{"formula": "ordered WSe0.5Te1.5", "sg": "C2/m, #12", "case": "two-dimensional structure, 2L", "xc": "HSE06@PBE", "CBM depth below vacuum [eV]": 3.50}
{"formula": "(11-20) 4H-ZnS surface", "case": "3.8 Å thick", "xc": "HSE06@PBE", "CBM depth below vacuum [eV]": 2.84, "experimental value": "ZnS (phase not stated): electron affinity = 3.9 eV (300 K)"}
{"formula": "(001) Ge-I surface", "case": "d_slab = 10.0 Å, hydrogen termination", "xc": "PBE+D3(BJ)", "CBM depth below vacuum [eV]": 3.59}
{"formula": "(11-20) ordered Mg2Si0.5Ge0.5 surface", "sg": "R-3m, #166", "case": "11.2 Å thick", "xc": "DFT (PBEsol)", "CBM depth below vacuum [eV]": 3.81}
{"formula": "(010) ordered GaAs0.25Sb0.75 surface", "sg": "Cm, #8", "case": "10.6 Å thick", "xc": "r2SCAN meta-GGA", "CBM depth below vacuum [eV]": 4.04}
{"formula": "(11-20) Al2SrSi2 surface", "sg": "P-3m1, #164", "case": "8.4 Å thick", "xc": "DFT (PBEsol)", "CBM depth below vacuum [eV]": 3.29}
{"formula": "NaInTe2", "sg": "I4/mcm", "case": "(101) surface, 5.4 Å film", "xc": "DFT (PBEsol)", "CBM depth below vacuum [eV]": 3.08}
{"formula": "(11-20) CuPt-ordered GaP0.5As0.5 surface", "case": "3.9 Å thick", "xc": "DFT-LDA", "CBM depth below vacuum [eV]": 3.97}
{"formula": "Zn2SeTe", "sg": "P3m1", "case": "(11-20) surface, 8.2 Å film", "xc": "LAK", "CBM depth below vacuum [eV]": 3.00}
{"formula": "NaCl", "case": "(110)-oriented slab, ca. 8 Å thick, outermost sodium exchanged for lithium", "xc": "DFT (PBE)", "CBM depth below vacuum [eV]": 2.34}
{"formula": "BiSbSe2Te", "sg": "R3m, #160", "case": "two-dimensional structure, 2L", "xc": "r²SCAN+D3(BJ)", "remark": "doubtful", "CBM depth below vacuum [eV]": 4.21}
{"formula": "InGaN2", "case": "(11-20) film, about 8 Å thick (on the ordered crystal's own axes), with Bi for the outermost In", "xc": "rSCAN", "CBM depth below vacuum [eV]": 3.16}
{"formula": "(11-20) ordered InP0.5Sb0.5 surface", "sg": "R3m, #160", "case": "8.9 Å thick", "xc": "DFT (PBE)", "CBM depth below vacuum [eV]": 4.00}
{"formula": "(001) ordered Zr0.5Ti0.5O2 surface", "sg": "I41/a, #88", "case": "7.8 Å thick", "xc": "DFT (PBE)", "CBM depth below vacuum [eV]": 4.32}
{"formula": "(100) Sr4As2O surface", "sg": "I4/mmm, #139", "case": "4.9 Å thick", "xc": "PBE+D4", "CBM depth below vacuum [eV]": 1.84}
{"formula": "(010) AlGa3P3As surface", "sg": "Cm, #8", "case": "7.9 Å thick", "xc": "HSE06@PBE", "CBM depth below vacuum [eV]": 3.84}
{"formula": "(010) ZrS2 surface", "sg": "P21/c, #14", "case": "9.5 Å thick", "xc": "PBE0@PBE", "CBM depth below vacuum [eV]": 2.53}
{"formula": "(010) SnHfO4 surface", "sg": "Pnc2, #30", "case": "7.3 Å thick", "xc": "vdW-DF-C09", "CBM depth below vacuum [eV]": 5.30}
{"formula": "(010) HfCs2S3 surface", "sg": "P21/m, #11", "case": "3.9 Å thick", "xc": "HSE06@PBE", "CBM depth below vacuum [eV]": 1.59}
{"formula": "(100) Al2GaAs3 surface", "sg": "I-4m2, #119", "case": "4.0 Å thick", "xc": "DFT (PBE)", "CBM depth below vacuum [eV]": 3.71}
{"formula": "(100) AlSc5N6 surface", "sg": "C2/m, #12", "case": "13.4 Å thick", "xc": "DFT-LDA", "CBM depth below vacuum [eV]": 3.71}
{"formula": "(10-10) wurtzite InSb surface", "sg": "P63mc, #186", "case": "4.0 Å thick", "xc": "HSE06 hybrid DFT", "CBM depth below vacuum [eV]": 3.49, "experimental value": "InSb (F-43m): electron affinity = 4.59 eV (300 K)"}
{"formula": "(0001) ordered Si0.5Sn0.5 surface", "sg": "P-6m2, #187", "case": "d_slab = 7.0 Å, hydrogen termination", "xc": "DFT (PBE)", "CBM depth below vacuum [eV]": 4.15}
{"formula": "(11-20) ZnHgCdS3 surface", "sg": "P3m1, #156", "case": "4.1 Å thick", "xc": "DFT-LDA", "CBM depth below vacuum [eV]": 4.20}
{"formula": "(11-20) GaInNAs surface", "sg": "P3m1, #156", "case": "7.6 Å thick", "xc": "DFT (PBE)", "CBM depth below vacuum [eV]": 4.56}
{"formula": "cubic K3Sb", "sg": "Fm-3m", "case": "(110) surface, 17.4 Å film", "xc": "LAK", "CBM depth below vacuum [eV]": 2.06, "experimental value": "K3Sb (cubic, Fm-3m): electron affinity = 0.9 eV (p-type)"}
{"formula": "(11-20) ZnHgSSe surface", "sg": "P3m1, #156", "case": "6.1 Å thick", "xc": "DFT (PBEsol)", "CBM depth below vacuum [eV]": 4.31}
{"formula": "NiCoBr4", "sg": "C2/m, #12", "case": "two-dimensional structure, 2L", "xc": "HSE06 hybrid DFT", "CBM depth below vacuum [eV]": 4.56}
{"formula": "(110) PtZrGe surface", "sg": "F-43m, #216", "case": "4.3 Å thick", "xc": "DFT (PBEsol)", "CBM depth below vacuum [eV]": 3.98}
{"formula": "(110) rock-salt BaTe surface", "sg": "Fm-3m, #225", "case": "12.5 Å thick", "xc": "HSE06 hybrid DFT", "CBM depth below vacuum [eV]": 2.37, "experimental value": "BaTe (cubic, Fm-3m): electron affinity = 1.43 eV (298 K)"}
{"formula": "GeP", "sg": "C2/m, #12", "case": "two-dimensional structure, 2L", "xc": "PBE0@PBE", "CBM depth below vacuum [eV]": 3.60}
{"formula": "(10-10) wurtzite AlP surface", "sg": "P63mc, #186", "case": "13.5 Å thick", "xc": "HSE06 hybrid DFT", "CBM depth below vacuum [eV]": 3.66}